PbMgSe2 (Cm) by PET-OMat-S (machine-learned potential) -> volume 25.4 Å³ per atom